Calculated properties

Within r2SCAN+rVV10//rev-vdW-DF2, the reaction CH3C(CH2)(CH3)NH2* → CH3C(CH)(CH3)NH2* + H* on Rh(111) (remark: not checked against measurements; the slab's lower magnetic state isn't used) is found to have an energy of reaction with all species adsorbed separately of -0.33 eV.

Within RPBE//rev-vdW-DF2, the reaction CNH* → CN* + H* on Si/Ti-terminated C54-TiSi2(131) (axes a < b < c) is found to have an activation energy from the adsorbed reactant of 1.00 eV.

Within PBE0-D3(BJ)/SMD//B3LYP-D4, the aqueous cleavage of the Si-Sn bond of SiH3-SnH3 (a cluster model of SiGeSn) by OH⁻ (3 further explicit waters, etchant at 1 mol/L, associative path) (remark: this method missed its lab check; the change with temperature is unreliable) is found to have a log10(k$_{Eyring}$/s⁻¹) per bond at 80 °C with 1 mol/L etchant of 3.2.

surface-bound SiO on PtSi (011) in the b < a < c axis setting, Si-terminated was studied in detailed balance with unit sticking on r2SCAN+rVV10//rev-vdW-DF2 (remark: the same calculation in rev-vdW-DF2 missed its lab check on binding energies), where its log10 of the desorption rate constant in s⁻¹ at 200 °C equals -14.5, its log10 of the desorption rate constant in s⁻¹ at 300 °C equals -9.1 and its log10 of the desorption rate constant in s⁻¹ at 400 °C equals -5.4.

Within r2SCAN, layered hexagonal GaN doped with 8.33 cat% B, held flat (clamped to the wurtzite phase's (0001) plane at -2% biaxial strain, one quasi-random Ga44B4N48 cell) (remark: the same calculation in HSE06 missed its lab check) is found to have a calculated electronic band gap (counting any defect levels) of 2.37 eV.

N(CH$_{3}$)$_{3}$* → CH$_{3}$N(CH$_{2}$)CH$_{3}$* + H* on Mo(110) was studied in rev-vdW-DF2 (remark: this method missed its lab check), where its activation energy from the adsorbed reactant equals 0.59 eV and its transition-state energy referenced to the vapor-phase reactant equals -0.59 eV.

Within r2SCAN, interstitial O at the coincidence interface of Si-terminated CoSi2(111) with N-terminated WC-type TaN(0001) (one solute atom per 0.86 nm², matched at 7:12 surface cells, rotated by 10.9°, TaN strained by -2.2% and -2.2%) (remark: not checked against measurements; an idealized interface, with no sites tried inside the TaN; a lower structure may exist; the clean interface may be only metastable; the fracture surfaces are metastable; a lower, rearranged form isn't counted; the conductor would break within itself first) is found to have a free surface segregation energy, bulk CoSi$_{2}$ interstitial site → CoSi$_{2}$ fracture surface (negative when surface-bound) of -1.57 eV.

the gas-phase reaction PdCp(allyl) + NH3 → PdCp(NH2) + propene was studied in transition-state theory on PBE0-D3(BJ) (remark: not checked against measurements; the saddle lies below the separated products; a ground state's spin is unsure; the barrier from the reactants' complex may be much higher), where its log10 of the pseudo-first-order rate coefficient (s⁻¹) at 200 °C under 100 Pa of the co-reactant equals -7.7, its log10 of the pseudo-first-order rate coefficient (s⁻¹) at 300 °C under 100 Pa of the co-reactant equals -5.8 and its log10 of the pseudo-first-order rate coefficient (s⁻¹) at 400 °C under 100 Pa of the co-reactant equals -4.6.

Within r2SCAN+rVV10, a vacancy of S beside a vacancy of S in the same plane in free-standing monolayer SnS (puckered) (remark: the same atoms are lower as another defect; not checked against measurements) is found to have a neutral defect formation energy (α-sulfur reference) of 4.22 eV, a formation energy of the neutral defect under Sn-rich conditions of 2.69 eV and a formation energy of the neutral defect under S-rich conditions of 4.22 eV.

a substrate-free Hf$_{0.5}$Zr$_{0.5}$O$_{2}$ film with a thickness of 6 cation layers, cut parallel to the (010) plane of the polar Pca21 crystal (polar axis c, Hf and Zr in alternate planes, with 1 × (O added as a peroxide) on each face per 27 Å² cell) was studied in one-shot HSE06 on r2SCAN+rVV10 orbitals and geometries (remark: not checked against measurements), where its surface energy σ (mean of both faces, relative to the crystal and free O2 at 0 K) equals 1.98 J m⁻², its energy measured from the monoclinic (P21/c) bulk and a reservoir of free O$_{2}$ at 0 K equals 613.5 meV per cation, its ΔE$_{bulk}$ of the parent phase relative to the m-phase (P21/c) equals 66.1 meV per cation, its energy to add oxygen from O$_{2}$ to the adsorbate-free film as peroxide, per added atom (negative if downhill) equals 0.246 eV and its IP − IP_bare (each from the bulk valence band edge and averaged over both faces) equals -0.01 eV.

the gas-phase ion-pair formation e⁻ + AuMe(N2) → Au(N2)⁻ + CH3⁺ + e⁻ was studied in r2SCAN-D4//ωB97X-D3(BJ) (remark: not checked against measurements), where its thermochemical onset at 0 K equals 11.27 eV.

Within rev-vdW-DF2//r2SCAN+rVV10, MoO2Cl2 adsorbed on a full inhibitor layer of methanesulfonic acid (bound by MeSO3H + OH* → CH3SO3* + H2O; 3.6 per nm²) on a-Al$_{2}$O$_{3}$ with a surface OH coverage of 7.2 per nm² (1.11 nm² cell) (remark: not checked against measurements; one patch of a glass that a learned potential made; the slab has a lower form) is found to have a molecular adsorption energy, E(surface + molecule) − E(surface) − E(molecule) of -0.69 eV.

the gas-phase reaction GeCl(NH2)3 → Ge(NH2)3 + Cl was studied in a collision-limit estimate on ωB97M(2)//PBE0-D3(BJ) (remark: not checked against measurements), where its log10(k∞,max/s⁻¹) at 200 °C equals -29.2, its log10(k∞,max/s⁻¹) at 300 °C equals -21.2 and its log10(k∞,max/s⁻¹) at 400 °C equals -15.5.

The reaction O-H* + HfI4 → O-HfI3* + HI (first ligand exchange) on hydroxylated (101) surface of α-cristobalite SiO$_{2}$, 4.9 OH nm⁻², all single silanols (1.63 nm² cell) was studied in r2SCAN+rVV10, where its ZPE shift of the forward reaction barrier, from the adsorbed state equals -0.12 eV, its ZPE correction to the apparent activation barrier, measured from the separated reactants equals -0.11 eV, its change in zero-point energy on adsorption, before reaction equals 0.02 eV and its change in the reaction energy on including ZPE, for separated reactants going to separated products equals -0.16 eV.

Within HSE06, Si on Hf's site next to interstitial Cu in monoclinic HfO2 (P21/c) (in its lowest form at each charge) (remark: the supercell may bias an open shell's anisotropy; not checked against measurements) is found to have a (+2/+1) charge transition level above the VBM at -1.5% hydrostatic volume change of 2.560 eV, a (+2/+1) charge transition level above the VBM at +1.5% hydrostatic volume change of 2.611 eV, a Fermi level above E$_{V}$ at which the stable charge state changes between +2 and +1, with -2% biaxial strain in the (001) plane of 2.584 eV, a Fermi level above E$_{V}$ at which the stable charge state changes between +2 and +1, with +2% biaxial strain in the (001) plane of 2.648 eV, a defect level E(+2/+1) − E$_{v}$, uniaxially stressed along [100] to -1% strain of 2.582 eV and a defect level E(+2/+1) − E$_{v}$, uniaxially stressed along [100] to +1% strain of 2.582 eV.

Within rev-vdW-DF2//r2SCAN+rVV10, MoCl5 adsorbed on a full inhibitor layer of acetylacetone (enol) (bound by Hacac + OH* → C5H7O2* + H2O; 3.0 per nm²), less one molecule per cell, on hydroxylated monoclinic ZrO2(-111), with 4.5 bridging OH per nm² (1.33 nm² cell) (remark: not checked against measurements; the reference layer relaxed to a lower form) is found to have a molecular adsorption energy, E(surface + molecule) − E(surface) − E(molecule) of -0.66 eV.